Simulation summary

At the B2GP-PLYP-D3(BJ)//ωB97X-D3(BJ) level, the gas-phase dissociative ionization e⁻ + Mo(EtCp)2 → Mo(EtCp)⁺ (rearranged) + EtCp + 2 e⁻ (remark: not checked against measurements) shows a thermochemical threshold at 0 K of 11.18 eV.